DFT results

gas-phase addition step Ta((CH$_3$)$_3$CN)(N(CH$_3$)$_2$)3 + BCl$_3$ → Ta(BCl$_2$NC(CH$_3$)$_3$)(N(CH$_3$)$_2$)3Cl by r²SCAN-D4//ωB97X-D3(BJ) (remark: not checked against measurements; a species has a lower, rearranged form) -> reaction enthalpy at 298 K -173.3 kJ/mol
the gas-phase protolysis IrCl3 + HN(CH3)2 → Ir(N(CH3)2)Cl2 + HCl by PW6B95-D3(BJ)//ωB97X-D3(BJ) (remark: the same calculation in ωB97M-V missed its lab check on transition metals' reaction enthalpies; strong spin-orbit coupling is left out) -> reaction enthalpy at 298 K -61.9 kJ/mol
gas-phase oxidative addition NbCp(CO)3 + H2O → NbHCp(OH)(CO)3 by PW6B95-D3(BJ)//ωB97X-D3(BJ) (remark: the same calculation in ωB97M-V missed its lab check on transition metals' reaction enthalpies) -> reaction enthalpy at 298 K -65.7 kJ/mol
gas-phase ligand exchange SiH(N(CH$_3$)$_2$)3 + Si$_2$H$_6$ → SiH$_2$(N(CH$_3$)$_2$)2 + CH$_3$N(CH$_3$)SiH$_2$SiH$_3$ by ωB97M-V//ωB97X-D3(BJ) (remark: not checked against measurements) -> reaction enthalpy at 298 K 33.1 kJ/mol, Gibbs energy of reaction at 100 °C and 1 bar 19.8 kJ/mol, Gibbs energy of reaction at 200 °C and 1 bar 16.6 kJ/mol, Gibbs energy of reaction at 300 °C and 1 bar 13.4 kJ/mol, Gibbs energy of reaction at 400 °C and 1 bar 10.3 kJ/mol
abstraction reaction H + Ta(N(CH$_3$)$_2$)5 → Ta(CH$_3$NCH$_2$)(N(CH$_3$)$_2$)4 + H$_2$ (gas phase) by r²SCAN-D4//ωB97X-D3(BJ) (remark: the same calculation in ωB97M-V missed its lab check on transition metals' reaction enthalpies) -> reaction enthalpy at 298 K -84.2 kJ/mol
the gas-phase protolysis PtH2(MeCp)(CH3) + H2 → PtH3(MeCp) + CH4 by PW6B95-D3(BJ)//ωB97X-D3(BJ) (remark: the same calculation in ωB97M-V missed its lab check on transition metals' reaction enthalpies) -> reaction enthalpy at 298 K -80.1 kJ/mol
ligand redistribution RhF$_6$(g) + SiH$_2$I$_2$(g) → RhF$_5$I(g) + SiH$_2$FI(g) by PBE0-D3(BJ)//ωB97X-D3(BJ) (remark: not checked against measurements; spin-contaminated; a ground state's spin is unsure) -> reaction enthalpy at 298 K -195.9 kJ/mol
gas-phase abstraction MoH2(EtCp)2 + H → MoH2(cyclo[C(CHCH3)CHCHCHCH])(EtCp) + H2 by r²SCAN-D4//ωB97X-D3(BJ) (remark: the same calculation in ωB97M-V missed its lab check on transition metals' reaction enthalpies) -> reaction enthalpy at 298 K -82.5 kJ/mol
gas-phase CH$_3$OH activation by IrCl(CO)$_3$ through oxidative addition to yield IrH(CH$_3$O)Cl(CO)$_3$ by PW6B95-D3(BJ)//ωB97X-D3(BJ) (remark: the same calculation in ωB97M-V missed its lab check on transition metals' reaction enthalpies) -> reaction enthalpy at 298 K 64.1 kJ/mol
gas-phase proton-transfer reaction GaF$_2$I + HI → GaFI$_2$ + HF by r²SCAN-D4//ωB97X-D3(BJ) -> reaction enthalpy at 298 K -40.2 kJ/mol
the gas-phase oxidative addition CuCp + CH4 → CuH(CH3)Cp by ωB97M-V//ωB97X-D3(BJ) (remark: this method missed its lab check on transition metals' reaction enthalpies; a species has a lower, rearranged form; a species is a high-lying triplet, not what would really form) -> reaction enthalpy at 298 K 261.0 kJ/mol, Gibbs energy of reaction at 100 °C and 1 bar 292.2 kJ/mol, Gibbs energy of reaction at 200 °C and 1 bar 301.2 kJ/mol, Gibbs energy of reaction at 300 °C and 1 bar 309.9 kJ/mol, Gibbs energy of reaction at 400 °C and 1 bar 318.3 kJ/mol